Simulation summary

- La$_{4}$Cu$_{2}$In$_{5}$ [P2/m, no. 10]: DFT (r2SCAN) La 5d projected DOS at the Fermi level (states/eV per La atom) 1.16, La 4f projected DOS at the Fermi level (states/eV per La atom) 0.12, Cu 3d projected DOS at the Fermi level (states/eV per Cu atom) 0.081, In 5s projected DOS at the Fermi level (states/eV per In atom) 0.040, In 5p projected DOS at the Fermi level (states/eV per In atom) 0.53
- Ca$_{3}$Ac$_{2}$Sb$_{3}$O$_{14}$ [C2/m, no. 12]: DFT (r2SCAN) Ca 3d projected DOS at the Fermi level (states/eV per Ca atom) 0.038, Ac 6d projected DOS at the Fermi level (states/eV per Ac atom) 0.029, Ac 5f projected DOS at the Fermi level (states/eV per Ac atom) 0.045, Sb 5s projected DOS at the Fermi level (states/eV per Sb atom) 0.001, Sb 5p projected DOS at the Fermi level (states/eV per Sb atom) 0.002, O 2p projected DOS at the Fermi level (states/eV per O atom) 0.32
- CuGe2SiAs4 [Fmm2]: DFT (r2SCAN) Cu 3d projected DOS at the Fermi level (states/eV per Cu atom) 0.062, Ge 4s projected DOS at the Fermi level (states/eV per Ge atom) 0.17, Ge 4p projected DOS at the Fermi level (states/eV per Ge atom) 0.19, Si 3p projected DOS at the Fermi level (states/eV per Si atom) 0.070, As 4s projected DOS at the Fermi level (states/eV per As atom) 0.043, As 4p projected DOS at the Fermi level (states/eV per As atom) 0.19
- PdPt$_{9}$Zn$_{2}$ [P4/mmm, no. 123]: DFT (r2SCAN) Pd 4d projected DOS at the Fermi level (states/eV per Pd atom) 0.69, Pt 5d projected DOS at the Fermi level (states/eV per Pt atom) 0.87, Zn 3d projected DOS at the Fermi level (states/eV per Zn atom) 0.009
- Zr$_{5}$FeBi$_{3}$ [P$\bar{6}$2m, no. 189]: DFT (r2SCAN) Zr 4d projected DOS at the Fermi level (states/eV per Zr atom) 0.73, Fe 3d projected DOS at the Fermi level (states/eV per Fe atom) 0.28, Bi 6s projected DOS at the Fermi level (states/eV per Bi atom) 0.011, Bi 6p projected DOS at the Fermi level (states/eV per Bi atom) 0.077
- La$_{2}$BiNiO$_{6}$ [P2$_{1}$/c, no. 14]: r2SCAN+U La 5d projected DOS at the Fermi level (states/eV per La atom) 0.008, La 4f projected DOS at the Fermi level (states/eV per La atom) 0.006, Bi 6s projected DOS at the Fermi level (states/eV per Bi atom) 0.17, Bi 6p projected DOS at the Fermi level (states/eV per Bi atom) 0.001, Ni 3d projected DOS at the Fermi level (states/eV per Ni atom) 0.031, O 2p projected DOS at the Fermi level (states/eV per O atom) 0.078
- ErPt$_{2}$Si$_{2}$ [P4/nmm, no. 129]: DFT (r2SCAN) Er 5d projected DOS at the Fermi level (states/eV per Er atom) 0.60, Pt 5d projected DOS at the Fermi level (states/eV per Pt atom) 0.34, Si 3p projected DOS at the Fermi level (states/eV per Si atom) 0.31
- Mg2PdIn2 [I41/amd]: DFT (r2SCAN) Pd 4d projected DOS at the Fermi level (states/eV per Pd atom) 0.16, In 5s projected DOS at the Fermi level (states/eV per In atom) 0.11, In 5p projected DOS at the Fermi level (states/eV per In atom) 0.56
- Ag$_{4}$AuSb [Pm, no. 6]: DFT (r2SCAN) Ag 4d projected DOS at the Fermi level (states/eV per Ag atom) 0.043, Au 5d projected DOS at the Fermi level (states/eV per Au atom) 0.063, Sb 5s projected DOS at the Fermi level (states/eV per Sb atom) 0.064, Sb 5p projected DOS at the Fermi level (states/eV per Sb atom) 0.44
- Mg$_{8}$Ag$_{2}$Au [C2/m, no. 12]: DFT (r2SCAN) Ag 4d projected DOS at the Fermi level (states/eV per Ag atom) 0.021, Au 5d projected DOS at the Fermi level (states/eV per Au atom) 0.035
- Y2Pd2Pt4Si [I4/mmm]: DFT (r2SCAN) Y 4d projected DOS at the Fermi level (states/eV per Y atom) 0.31, Pd 4d projected DOS at the Fermi level (states/eV per Pd atom) 0.20, Pt 5d projected DOS at the Fermi level (states/eV per Pt atom) 0.29, Si 3p projected DOS at the Fermi level (states/eV per Si atom) 0.36
- CuAuSbTe [R$\bar{3}$m, no. 166]: DFT (r2SCAN) Cu 3d projected DOS at the Fermi level (states/eV per Cu atom) 0.25, Au 5d projected DOS at the Fermi level (states/eV per Au atom) 0.11, Sb 5s projected DOS at the Fermi level (states/eV per Sb atom) 0.036, Sb 5p projected DOS at the Fermi level (states/eV per Sb atom) 0.60, Te 5s projected DOS at the Fermi level (states/eV per Te atom) 0.015, Te 5p projected DOS at the Fermi level (states/eV per Te atom) 0.68
- Zr3GeB [Cmcm]: DFT (r2SCAN) Zr 4d projected DOS at the Fermi level (states/eV per Zr atom) 0.84, Ge 4s projected DOS at the Fermi level (states/eV per Ge atom) 0.015, Ge 4p projected DOS at the Fermi level (states/eV per Ge atom) 0.20, B 2p projected DOS at the Fermi level (states/eV per B atom) 0.19
- NbNi2Te3 [P21/m]: r2SCAN+rVV10 Ni 3d projected DOS at the Fermi level (states/eV per Ni atom) 0.56, Nb 4d projected DOS at the Fermi level (states/eV per Nb atom) 0.46, Te 5s projected DOS at the Fermi level (states/eV per Te atom) 0.007, Te 5p projected DOS at the Fermi level (states/eV per Te atom) 0.28
- Nb$_{3}$C$_{2}$As [P6$_{3}$/mmc, no. 194]: DFT (r2SCAN) Nb 4d projected DOS at the Fermi level (states/eV per Nb atom) 0.94, C 2p projected DOS at the Fermi level (states/eV per C atom) 0.28, As 4s projected DOS at the Fermi level (states/eV per As atom) 0.030, As 4p projected DOS at the Fermi level (states/eV per As atom) 0.21
- WCrB [Pnma, no. 62]: DFT (r2SCAN) W 5d projected DOS at the Fermi level (states/eV per W atom) 0.55, Cr 3d projected DOS at the Fermi level (states/eV per Cr atom) 1.10, B 2p projected DOS at the Fermi level (states/eV per B atom) 0.084
- LiMgPdSn-type MnFeCoSi: DFT (r2SCAN) Mn 3d projected DOS at the Fermi level (states/eV per Mn atom) 1.14, Fe 3d projected DOS at the Fermi level (states/eV per Fe atom) 0.31, Co 3d projected DOS at the Fermi level (states/eV per Co atom) 0.71, Si 3p projected DOS at the Fermi level (states/eV per Si atom) 0.21
- In$_{2}$GaSn$_{2}$ [C2/m, no. 12]: DFT (r2SCAN) In 5s projected DOS at the Fermi level (states/eV per In atom) 0.13, In 5p projected DOS at the Fermi level (states/eV per In atom) 0.28, Ga 4s projected DOS at the Fermi level (states/eV per Ga atom) 0.098, Ga 4p projected DOS at the Fermi level (states/eV per Ga atom) 0.31, Sn 5s projected DOS at the Fermi level (states/eV per Sn atom) 0.075, Sn 5p projected DOS at the Fermi level (states/eV per Sn atom) 0.44
- Hf2CoP [P21/m]: DFT (r2SCAN) Hf 5d projected DOS at the Fermi level (states/eV per Hf atom) 0.62, Co 3d projected DOS at the Fermi level (states/eV per Co atom) 0.74, P 3p projected DOS at the Fermi level (states/eV per P atom) 0.15
- Th$_{2}$IrBr$_{2}$ [R$\bar{3}$m, no. 166]: r2SCAN+rVV10 Th 6d projected DOS at the Fermi level (states/eV per Th atom) 0.84, Th 5f projected DOS at the Fermi level (states/eV per Th atom) 0.21, Ir 5d projected DOS at the Fermi level (states/eV per Ir atom) 0.065, Br 4p projected DOS at the Fermi level (states/eV per Br atom) 0.044
- CeRuSi [P4/nmm, no. 129]: DFT (r2SCAN) Ce 5d projected DOS at the Fermi level (states/eV per Ce atom) 0.89, Ce 4f projected DOS at the Fermi level (states/eV per Ce atom) 1.21, Ru 4d projected DOS at the Fermi level (states/eV per Ru atom) 0.40, Si 3p projected DOS at the Fermi level (states/eV per Si atom) 0.27
- Hf$_{3}$CrAl$_{3}$Ge$_{2}$ [P$\bar{6}$2m, no. 189]: DFT (r2SCAN) Hf 5d projected DOS at the Fermi level (states/eV per Hf atom) 1.29, Cr 3d projected DOS at the Fermi level (states/eV per Cr atom) 1.01, Al 3p projected DOS at the Fermi level (states/eV per Al atom) 0.14, Ge 4s projected DOS at the Fermi level (states/eV per Ge atom) 0.009, Ge 4p projected DOS at the Fermi level (states/eV per Ge atom) 0.14
- Ti7Rh [Immm]: DFT (r2SCAN) Ti 3d projected DOS at the Fermi level (states/eV per Ti atom) 1.02, Rh 4d projected DOS at the Fermi level (states/eV per Rh atom) 0.34
- V$_{3}$MnRu$_{2}$ [P4/mmm, no. 123]: DFT (r2SCAN) V 3d projected DOS at the Fermi level (states/eV per V atom) 0.99, Mn 3d projected DOS at the Fermi level (states/eV per Mn atom) 0.49, Ru 4d projected DOS at the Fermi level (states/eV per Ru atom) 0.63